Calculated properties

1. InP, interstitial I (I_i): a hydrogen-like model (on r2SCAN+rVV10's band mass) (remark: a hydrogen-like estimate) defect's donor level by DD-RSH-CAM, below the conduction-band bottom 0.01 eV, defect's deepest level by DD-RSH-CAM, from the nearer band edge 0.01 eV
2. Ca3ReO6 (P2_1/c, monoclinic): DFT-r2SCAN volume 12.8 Å³/atom
3. Mg3Te2Se (Cc, monoclinic): r2SCAN+rVV10 binding energy of a hydrogen-like donor 58.7 meV, orbital radius of a hydrogen-like donor 17.2 Å, static permittivity that screens a point charge 7.1
4. (11-1) Ca5Ti2N6 surface (C2/c, monoclinic): DFT-r2SCAN surface energy 0.97 J/m2